First-principles data

BaVS3, (110)-cut slab, ~11 Å thick, outermost S replaced by Se / PBEsol / total magnetic moment per atom 0.09 μB per atom
(001) TaTi2O6 surface (#136), slab thickness = 8.9 Å / BLYP / total magnetic moment per atom 0.11 μB per atom
CoPtNi3 (#160) / MVS / total magnetic moment per atom 0.89 μB per atom
MnCo3 (R-3m), (0001) surface, 3.9 Å film / HSE06 / total magnetic moment per atom 2.49 μB per atom
(11-20) NiF3 surface (#148), slab thickness = 7.2 Å / vdW-DF / total magnetic moment per atom 0.25 μB per atom
WIrCo2, (010)-cut slab, ~9 Å thick ({10-10} of the parent hexagonal lattice), outermost Ir replaced by Ni / PBEsol / total magnetic moment per atom 0.24 μB per atom
(101) Cr2Rh3Zn surface (#123), slab thickness = 5.7 Å / vdW-DF-C09 / total magnetic moment per atom 0.97 μB per atom
(0001) Mn3N2 surface (#167), slab thickness = 9.1 Å / MS-B86bl / total magnetic moment per atom 1.41 μB per atom
CoPt5, (110)-cut slab, thickness ≈ 8 Å, indexed as {100} in the underlying cubic cell / HSE06 / total magnetic moment per atom 0.59 μB per atom
(100) Ti2Co3Al surface (#65), slab thickness = 4.1 Å / r2SCAN+rVV10 (remark: doubtful) / total magnetic moment per atom 0.20 μB per atom
Ir2Co3Ag (P3m1), (11-20) surface, 6.6 Å film / PBEsol / total magnetic moment per atom 1.06 μB per atom
(110) CrZn4 surface (#87), slab thickness = 12.6 Å / r2SCAN+rVV10 / total magnetic moment per atom 0.74 μB per atom
(11-20) NaTl2CrCl6 surface (#164), slab thickness = 10.3 Å / r2SCAN+rVV10 / total magnetic moment per atom 0.30 μB per atom
Zr6Fe7 (#166) / r2SCAN / total magnetic moment per atom 0.84 μB per atom
Np2NSb (R-3m), (11-20) surface, 8.3 Å film / LDA / total magnetic moment per atom 1.92 μB per atom
Hf6Fe5Co (#71) / PBEsol / total magnetic moment per atom 0.10 μB per atom